{"compound": "hexagonal carborundum", "space_group": "P6_3mc", "system": "single Shockley stacking fault (1SSF) (4,2) on the (0001) plane, 6H polytype, Zhdanov stacking sequence running towards the silicon face, periodically repeated at 45 Å intervals", "method": "HSE06 on r2SCAN geometries", "remark": "a shift away from the gap comes only from the repetition", "calculated band gap narrowing [eV]": 0.199, "valence band edge relative to the perfect crystal's [eV]": -0.005, "conduction band edge relative to the perfect crystal's [eV]": -0.203}
{"compound": "hexagonal indium monoarsenide", "space_group": "P6_3mc", "system": "twin-like I3 (T2) stacking fault on (0001) planes, spacing between periodic images d = 57 Å", "method": "HSE06 on r2SCAN geometries", "remark": "a shift away from the gap comes only from the repetition", "calculated band gap narrowing [eV]": 0.006, "valence band edge relative to the perfect crystal's [eV]": -0.005, "conduction band edge relative to the perfect crystal's [eV]": -0.011}
{"compound": "cubic aluminium antimonide", "space_group": "F-43m", "system": "extrinsic SF on (111), spacing between periodic images d = 46 Å", "method": "TASK on r2SCAN geometries", "remark": "not checked against measurements; a shift away from the gap comes only from the repetition", "calculated band gap narrowing [eV]": 0.005, "valence band edge relative to the perfect crystal's [eV]": 0.021, "conduction band edge relative to the perfect crystal's [eV]": 0.016}